r2SCAN+rVV10 gives zirconium telluride (ZrTe2) [P-3m1] ((0001) plane strained biaxially by +1%) a density of states within about 0.2 eV of the Fermi level of 0.266 states/eV per atom and a mean Fermi velocity of 4.956 10⁵ m/s.
DFT-LDA gives the La-Zn-Tl compound LaZnTl [P63/mmc] a density of states within about 0.2 eV of the Fermi level of 0.637 states/eV per atom.
GGA-PBE predicts that molybdenum iron aluminum carbide (Mo3Fe3Al2C2) [P-4m2] has a density of states within about 0.2 eV of the Fermi level of 0.812 states/eV per atom, a spin polarisation near the Fermi level of -20.13 % and a largest spin moment on one atom of 1.717 μB.
DFT-LDA predicts that a two-dimensional (2D) nanosheet of copper oxide (CuO) has a density of states within about 0.2 eV of the Fermi level of 0.774 states/eV per atom and a mean in-plane Young's modulus of the sheet of 150.2 N/m.
MS2 predicts that Pt2Ni2GeSi3 [Pm] ((001) plane strained biaxially by +1.6%) has a density of states within about 0.2 eV of the Fermi level of 0.281 states/eV per atom.
GGA-PBE gives VNi3 [I4/mmm] (on the lattice of VPd3) a density of states within about 0.2 eV of the Fermi level of 0.977 states/eV per atom, a mean Fermi velocity of 2.054 10⁵ m/s and a largest spin moment on one atom of 0.000 μB.
DFT-LDA predicts that the V-Fe-Al compound VFe2Al [Fm-3m] (uniaxial [001] strain of -3%) (remark: doubtful) has a density of states within about 0.2 eV of the Fermi level of 0.118 states/eV per atom.
DFT-LDA predicts that WCrP2Cl2 [P-6m2] (pressure: 0.5 GPa) has a density of states within about 0.2 eV of the Fermi level of 0.817 states/eV per atom.